Simulation summary

ilmenite-type zinc metatitanate (R-3, rhombohedral) by OFR2 → theoretical smallest direct gap 3.169 eV; vs expt.: band gap 3.1 eV
ordered Sc₀.₅Al₀.₅N (P-4m2, tetragonal), (001) in-plane biaxial strain of +1% by GW (G0W0@HSE06) → theoretical smallest direct gap 4.703 eV
SnPtSeS₂ (C2/m, monoclinic), (010) in-plane biaxial strain of -2.25% by DFT-HSE06 → theoretical smallest direct gap 2.039 eV
Au₂InAsTe₄ (P1, triclinic) by DFT-HSE06 → theoretical smallest direct gap 0.922 eV
B1 sodium bromide, [110]–[001] shear strain: +3.38% by DFT-HSE06 → theoretical smallest direct gap 5.267 eV, energy relative to the unstrained cell 0.985 meV/atom, shear stress 0.347 GPa; vs expt.: unstrained NaBr (NaCl structure, Fm-3m): band gap 7.5 eV
Hg₃Mg₂SeTe₄ (R3m, rhombohedral), constrained to the Mg₂Hg₃STe₄ lattice by r2SCANh → theoretical smallest direct gap 0.502 eV
Cs₂PoI₆ (I4/m, tetragonal), +4.5% biaxial strain parallel to (001), zero out-of-plane strain by DFT-HSE06 → theoretical smallest direct gap 2.483 eV
GeSi3 (R3m), +0.8% biaxial strain in the (0001) plane by DFT (LDA) → theoretical smallest direct gap 0.898 eV
ordered Cd₀.₅Zn₀.₅S (P-4m2, tetragonal), pressure: 0.5 GPa by MS2 → theoretical smallest direct gap 1.774 eV
Ga₃BP₃Sb (Amm2, orthorhombic) by HSE12s+SOC → theoretical smallest direct gap 1.424 eV
ordered In₀.₄Al₀.₆As (I-4m2, tetragonal), pressure: 1 GPa by CAM-B3LYP → theoretical smallest direct gap 4.204 eV
HgRbCsTe (F-43m, cubic) by DFT-HSE06 → theoretical smallest direct gap 2.712 eV, median energy of the optical transitions 3.866 eV